{"formula": "CuAsS", "sg": "P-3m1, #164", "xc": "DFT-HSE06", "B_0 [GPa]": 69}
{"formula": "RhNiAg₄ intermetallic", "sg": "Pmmm, #47", "xc": "SevenNet-0 (machine-learned potential)", "B_0 [GPa]": 112}
{"formula": "InGa₅As₃Sb₃", "sg": "P3m1, #156", "xc": "N12", "B_0 [GPa]": 55}
{"formula": "Sr₂AuCuAs₂ (strontium gold copper arsenide)", "sg": "P-6m2, #187", "xc": "DFT-PBEsol", "B_0 [GPa]": 63}